Calculated properties

HSE06 on r²SCAN geometries gives an O atom (bonded to 1 In and 2 Ga; 2.69 Å from the defect) at an O vacancy holding one H (charge -1; as H on metal; the missing O was bonded to 1 In and 2 Zn; nearest metals Zn at 1.8 Å, In at 1.9 Å, Zn at 1.9 Å, In at 3.1 Å and Ga at 3.5 Å) in amorphous In-Ga-Zn oxide (In:Ga:Zn = 3:1:2) (remark: such values missed their lab check; a learned potential made the glass; it may ionize in a larger cell; metals trap two of the electrons, and in HSE06 such forms are almost never as stable as charge +1) a C_Q(¹⁷O) of 4.79 MHz.
RPBE//r²SCAN+rVV10 gives the reaction Zr* + 4 F* + 3 Htfac(g) → ZrF(tfac)3(g) + 3 HF(g) (tfac = trifluoroacetylacetonate) at the added Zr atom (originally bonded to 6 F) on β-ZrF4(100) with one added ZrF4 unit (1.54 nm² cell) (remark: r2SCAN+rVV10 missed its lab check on which materials etch) a total reaction energy per atom removed of 0.82 eV.
r²SCAN+rVV10//rev-vdW-DF2 predicts that the reaction SiH4* + Cl* → SiH3* + HCl* on Si-terminated NiSi2(111) precovered with 9.5 Cl per nm² (1.15 nm² cell) (remark: the same calculation in rev-vdW-DF2 missed its lab check on clean surfaces' barriers; the surface itself rearranges; the layer rearranges into a higher form than its reference, and a lower one may exist; the barrier may be too high, as the path starts above the reactants' lowest state) has an E$_{TS}$ − E(separately adsorbed products) of 2.41 eV.
DD-r²SCAN gives N on O's site next to N on O's site in HfZrO4 (space group Pc) (an ordered alloy, in its lowest form at each charge) (remark: the supercell may bias an open shell's anisotropy; not checked against measurements) a lowest eigenvalue of the elastic dipole tensor in charge state +1, with the Fermi level at the VBM (positive for lattice expansion) of 1.8 eV, an intermediate principal value of the force dipole tensor (elastic dipole, positive for dilation of the crystal) in the +1 charge state, E$_F$ at the valence band top of 7.8 eV and a highest elastic dipole principal value for the defect with charge +1, Fermi level at the top of the valence band (expansion positive) of 14.7 eV.
RPBE//rev-vdW-DF2 predicts that the bond scission of adsorbed CH$_3$CHCH$_2$ that gives CH$_2$CHCH$_2$* and H* on rhodium (100) has an energy barrier for the surface reaction from the adsorbed initial state of 0.31 eV and a transition-state energy relative to the gas-phase reactant of -0.10 eV.
HISS predicts that a carbon substitutional on oxygen (CO) in hexagonal La$_2$O$_3$ (net magnetization 0 μB (q = +4), 1 μB (q = +3), metastable geometry for q = +4) (remark: one charge is never the lowest (negative U); the host also self-traps holes; such values missed their lab check) has a vertical emission energy for radiative hole capture at charge state +3 of 1.77 eV and a vertical photoionisation energy for hole release from charge state +4 of 4.56 eV.
DFT (r2SCAN) predicts that an H atom (neighbours Ga at 1.58 Å (which has 3 O), Ga at 2.13 Å (3 O); nearest O at 2.58 and 2.76 Å) at an O vacancy holding one H (charge 0; as H on metal; the missing O was bonded to 1 In and 2 Ga; nearest metals Ga at 1.8 Å, Ga at 1.9 Å, In at 2.5 Å, In at 3.3 Å and Ga at 3.4 Å) in amorphous In-Ga oxide (In:Ga = 1:2) (remark: not checked against measurements; a learned potential made the glass; this form is never the stable one in HSE06) has an A$_{iso}$(¹H) of 61.4 MHz, a weakest principal hyperfine coupling to the hydrogen-1 nucleus of 52.1 MHz, a ¹H hyperfine interaction along the principal axis of second-strongest coupling of 52.8 MHz and an A$_{max}$(¹H) (hyperfine principal value of largest magnitude) of 79.3 MHz.
harmonic transition-state theory on rev-vdW-DF2 predicts that the reaction RuCl2(CO)3* + O* → RuCl2(CO)2* + CO2* on Ru(0001) precovered with 10.1 O per nm² (1.59 nm² cell) (remark: this method missed its lab check on clean surfaces' barriers; the barrier may be too high, as the path starts above the reactants' lowest state; the barrier may be too low, as DFT didn't follow the whole path; a lower path may have been missed; DFT didn't follow the whole path; may be too fast, as any rise to the separated fragments isn't counted) has a log₁₀(k$_1$/s⁻¹), forward step, per site with θ = 1 for each adsorbed reactant, T = 200 °C of -8.4, a log₁₀(k$_1$/s⁻¹), forward step, per site with θ = 1 for each adsorbed reactant, T = 300 °C of -4.6 and a log₁₀(k$_1$/s⁻¹), forward step, per site with θ = 1 for each adsorbed reactant, T = 400 °C of -1.9.
rev-vdW-DF2 gives Al(C2H5)2(EtCp) adsorbed on Al-terminated Ni2Al3(10-11) (remark: an adsorbate's ring lies on the surface, and has nearly left its metal) a ΔZPVE on adsorption of -0.06 eV, a Bader charge on the adsorbate (net) of -1.82 e, a Δφ on adsorption at 1.93 nm² per adsorbate of -0.14 eV and a largest harmonic frequency of the adsorbed species of 3071 cm-1.
rev-vdW-DF2 predicts that solid Mn2(C7H12N3)2(C5H5)2 (C7H12N3 has SMILES C1CN=C2[N-]CCCN2C1) (molecular crystal, sp. gr. P-1, Z(primitive) = 1) (remark: this method missed its lab check on differences between like compounds; melting and decomposition are ignored; this method overstates metal-organics' vapor pressures, on average over tenfold; the crystal's bond lengths may be wrong, to judge by measurements; a very soft mode may overstate the entropy and pressure; this functional's sublimation energies depend on the pseudopotentials) has a log₁₀(P$_{sat}$/Pa) at 25 °C of -9.9, a log₁₀(P$_{sat}$/Pa) at 200 °C of 0.3, a log₁₀(P$_{sat}$/Pa) at 250 °C of 2.0, a log₁₀(P$_{sat}$/Pa) at 300 °C of 3.5 and an equilibrium sublimation temperature at p = 1 Torr of 526 K.
PBE0-D3(BJ) on r²SCAN+rVV10 geometries gives the reaction Si-O + H2S → Si-SH + H-O of one molecule with one Si-O bond in Si$_2$N$_2$O with an amorphous structure (one 1.63 Å bond screened for low saddle-point and product energies, nearest neighbours 3 O plus 1 N for the attacked Si and 2 Si for the leaving O, whose bond angle is 120°) (remark: barely checked against measurements; a learned potential made the glass; probably about 0.2 eV too low, to judge by coupled cluster on molecules; the attacked bond doesn't fully break) an E$_{TS}$ (vs. free gas + empty glass) of 0.53 eV and a ΔE‡ relative to the molecule's lowest minimum beside the bond of 0.60 eV.
DFT (r2SCAN) predicts that an iridium substitutional on gallium (IrGa) in monoclinic Ga$_2$O$_3$ (on Ga bonded to 6 O at 2.00 Å on average, magnetization 1 μB per cell at charge +1 and 0 μB per cell at charge 0) (remark: the host also self-traps holes; such energies were too low in their lab check) has a vertical emission energy for radiative hole capture at charge state 0 of 0.93 eV and a vertical photoionisation energy for hole release from charge state +1 of 2.38 eV.
HSE06 on r²SCAN geometries gives AlN (P63mc) with Si on 2.78% of the Al sites (1.3×10²¹ cm⁻³) (periodic array of neutral dopants, at the undoped r2SCAN lattice, site symmetry m, no spin-orbit coupling) (remark: not checked against measurements; another form is close in energy, and other methods may prefer it) a spin magnetic moment per dopant atom of 1 μ_B, an on-site magnetic moment of silicon of 0.11 μ_B and a magnetic moment on the ligands of Si of 0.13 μ_B.
RPBE on r²SCAN geometries gives vacancy-assisted antimony migration in Ti$_2$AlC (space group P6$_3$/mmc, no. 194) (on the Al sublattice, in a pair with one Al vacancy) (remark: not checked against measurements; activation energies built on it missed their lab check) an E$_m$ in the (001) plane of 0.85 eV and a peak energy of the highest impurity–vacancy exchange step, measured from the most strongly bound impurity–vacancy pair of 0.74 eV.
DD-PBE0 on HSE06 geometries predicts that a carbon–chlorine defect pair (CO–ClO) in alpha-Al$_2$O$_3$ (space group R-3c, no. 167) (charge 0, spin 1/2, about C1 symmetry, nucleus: Al with 5 O at 1.78 to 2.03 Å and 1 Cl at 2.28 Å, 4.86 Å from the atom with the most spin) (remark: the isotropic part lacks core polarization) has an isotropic ²⁷Al HFCC of 19.1 MHz and a ²⁷Al dipolar hyperfine coupling b (A$_∥$ = a$_{iso}$ + 2b) of 2.06 MHz.
G0W0@ωB97X-D3(BJ)//ωB97X-D3(BJ) predicts that gaseous HfCl3(acac) (name: (acetylacetonato)trichlorohafnium) (remark: not checked against measurements) has an IE of occupied level 7, numbered from the top with degenerate levels merged of 12.3 eV, an IE of occupied level 8, numbered from the top with degenerate levels merged of 12.4 eV, an IE of occupied level 9, numbered from the top with degenerate levels merged of 12.7 eV, an IE of occupied level 10, numbered from the top with degenerate levels merged of 13.0 eV, an IE of occupied level 11, numbered from the top with degenerate levels merged of 13.7 eV and an IE of occupied level 12, numbered from the top with degenerate levels merged of 14.2 eV.
harmonic transition-state theory on optB88-vdW//rev-vdW-DF2 predicts that the splitting of surface-bound Si$_3$H$_8$ into adsorbed SiH$_3$SiHSiH$_3$ and one hydrogen adatom on the silicon-terminated (110) face of Mo$_3$Si precovered with 5.9 iodine atoms per square nanometer (slab area 1.35 × 10⁻¹⁴ cm² per cell) (remark: the same calculation in rev-vdW-DF2 missed its lab check on clean surfaces' barriers; the layer rearranges into a higher form than its reference, and a lower one may exist) has a common logarithm of the reaction probability per surface collision from the gas phase at 300 °C, layer blocking not included of -13.0.
r²SCAN+rVV10 gives molybdenum cluster (n = 5) on a bare monoclinic-phase ZrO$_2$(-111) substrate (lowest-energy structure found, unreacted with the surface) (remark: this method missed its lab check; rests on an intact structure that is metastable against reacting with the surface) an E$_b$/n relative to isolated adatoms (positive = attractive) of 2.30 eV and an E_(N−1) + E$_1$ − E$_N$ (adsorbed clusters and isolated adatom) of 2.81 eV.
rev-vdW-DF2//r²SCAN+rVV10 gives the reaction OH(surface) + 1/2 Cl2(g) → Cl(surface) + 1/2 O2(g) + 1/2 H2(g) on rearranged form of hydroxylated tetragonal SrTiO3(001), SrO-ended, with OH that bridge two Sr and lattice OH, after replacing 0.8 OH per nm² by Cl (1.21 nm² cell) (remark: not checked against measurements) a mean energy change of the reaction on going from zero to this coverage of 0.54 eV.
DD-PBE0 on HSE06 geometries gives a sodium substitutional on aluminum (NaAl) in wurtzite AlN (charge +2, spin 1, about C3v symmetry, nucleus: Na with 4 N at 2.21 to 2.28 Å, part of the defect, 2.21 Å from the atom with the most spin) (remark: the ground state is unsure; may be spin-contaminated; the isotropic part lacks core polarization) an isotropic hyperfine constant A$_{iso}$ of ²³Na of 65.7 MHz and an anisotropic ²³Na hyperfine constant b (A∥ = a + 2b) of -10.7 MHz.
transition-state theory on PBEsol predicts that a Ga adatom on Pd(100) (remark: the same calculation in r2SCAN+rVV10 missed its lab check on barriers; the prefactor is assumed, and may be tenfold off) has a Γ$_{ex}$ per path for adatom exchange with a surface atom at 25 °C of 0.17 s⁻¹, a Γ$_{ex}$ per path for adatom exchange with a surface atom at 100 °C of 90 s⁻¹, a Γ$_{ex}$ per path for adatom exchange with a surface atom at 250 °C of 110000 s⁻¹ and a Γ$_{ex}$ per path for adatom exchange with a surface atom at 400 °C of 5.9e+06 s⁻¹.
CCSD(T)//ωB97X-D3(BJ) predicts that the gas-phase dissociative ionization e⁻ + Ge(GeH3)Cl3 → Ge(GeH3)Cl2⁺ + Cl + 2 e⁻ (remark: not checked against measurements) has a reaction threshold energy from thermochemistry at 0 K of 11.37 eV.
HSE06 on r²SCAN geometries gives a hydroxyl's H at interstitial H (charge -1; with two electrons trapped on metals) in amorphous In-Ga-Zn oxide (In:Ga:Zn = 1:1:2) (remark: such values missed their lab check, which had only other elements; a learned potential made the glass; most sites may ionize in a larger cell; some sites aren't minima in HSE06; most sites include a lasting rearrangement of the glass; most sites are probably less stable than at charge +1) a magnitude of the ²H NQCC C_Q, 33-site average of 0.236 MHz, a minimum magnitude of the ²H quadrupolar coupling constant C_Q over 33 sites of 0.118 MHz, a ²H nuclear quadrupole coupling constant C_Q (absolute value, maximum over 33 sites) of 0.305 MHz, a 1σ scatter of absolute ²H C_Q values over 33 sites of 0.051 MHz, a ²H quadrupole coupling e²qQ/h (C_Q), average magnitude over the 3 sites with the H-bearing O bonded to 1 Ga and 1 Zn of 0.198 MHz and a ²H quadrupole coupling e²qQ/h (C_Q), average magnitude over the 3 sites with the H-bearing O bonded to 2 In and 1 Ga of 0.198 MHz.
r²SCAN+rVV10//rev-vdW-DF2 gives the reaction Ir(MeCp)(cod)* → Ir(cyclo[CCH2CH2CHCHCH2CH2CH])(MeCp)* + H* on Ir(100) (cod: 1,5-cyclooctadiene) (remark: the same calculation in rev-vdW-DF2 missed its lab check) an energy barrier for the surface reaction from the adsorbed initial state of 0.58 eV and a transition-state energy relative to the gas-phase reactant of -1.52 eV.